Compound; Case; Method; Al-F distance (bond that the reaction forms) [Å]; Al-F Mayer bond order (bond that the reaction forms)
the reactant complex of the gas-phase ligand exchange WH3F3 + AlH3 → WH4F2 + AlH2F; singlet; ωB97X-D3(BJ); 3.07; 0.00